First-principles data

low-cristobalite SiO2(101) (single-silanol coverage: 4.9 nm⁻²), band of the torsion of OH bonded to Hf (one mode per cell) at the reacting site before the step Hf-O-H* + SiH(NMe2)3 → Hf-O-SiH(NMe2)2* + HNMe2 (earlier: HfCl4 binds at O-H and loses Cl as HCl, then H2O replaces the grafted group's Cl with OH, releasing HCl (three times)), cell area 1.6 nm² by rev-vdW-DF2 (remark: such values missed their lab check in r2SCAN+rVV10; less sure, as it couples to atoms that were held) -> harmonic wavenumber 419 cm-1
bare beta-Si3N4 (0001), band of the N-C stretch of CH2 bonded to C and N (mixed with the rock of CH3 bonded to C; the 2nd highest in wavenumber of 4 such; one mode per cell) at the reacting site after the step Hf(NEtMe)4 → Hf(NEtMe)3* + NEtMe*, cell area 1.5 nm² by rev-vdW-DF2 (remark: such values missed their lab check in r2SCAN+rVV10; the product may have lower forms) -> harmonic wavenumber 1003 cm-1
(110)-oriented silicon with hydrogen surface termination outside the reaction site, band of the antisymmetric stretch of H bonded to B and Ge (one mode per cell) at the reacting site after the step B2H6(g) → BH3* + BH3(g) (at two bonded surface atoms (bare Ge and bare Ge)), cell area 1.3 nm² by r2SCAN+rVV10 (remark: the product may have lower forms) -> harmonic wavenumber 1389 cm-1, harmonic wavenumber with D in place of H 986 cm-1